[PBEsol+DMFT] Fe6Co2Pd3Ni (P4mm), Cr_Fe (site 3 of 6), with 16.7% chromium: largest screened d-shell local moment in the paramagnetic phase = 2.629 μB, largest instantaneous d-electron local moment = 2.820 μB